DFT results

DFT-r2SCAN predicts that HfMn6Sn6 (P6/mmm) has a shear elastic modulus of 51.1 GPa, a Young modulus of 122 GPa, a Poisson's ratio (μ) of 0.19, a mass density of 8.34 g/cc, a bulk modulus B of 65.8 GPa and a Ranganathan–Ostoja-Starzewski anisotropy index of 0.07. DFT-r2SCAN gives SrMgIrO6 (P312) a ΔH_f of -1.63 eV atom⁻¹.